DFT results

1. Mg<sub>31</sub>Zn<sub>8</sub>RuO<sub>40</sub> (space group P4/mmm): DFT-r2SCAN volume 9.4 Å³ per atom